Calculated properties

With DFT (r2SCAN), we obtain for the Zr-W-Au compound Zr2WAu (#123) a volume of 19.3 Å³ per atom. Calculations on osmium ruthenium nitride (OsRuN4) (#10) (superlattice with 1/1 periodicity) with PET-OMat-S (machine-learned potential) yield a volume of 9.2 Å³ per atom.